Simulation summary

Ba2WP3 (P-1) | r2SCAN | formation enthalpy: -1.03 eV per atom
NaScGeS4 (C2/m) | r²SCAN+rVV10 | formation enthalpy: -1.29 eV per atom
Zr2PtSb4 (P21/m) | r²SCAN+rVV10 | formation enthalpy: -0.66 eV per atom
ThCuAsSe (P21/c) | r2SCAN | formation enthalpy: -1.21 eV per atom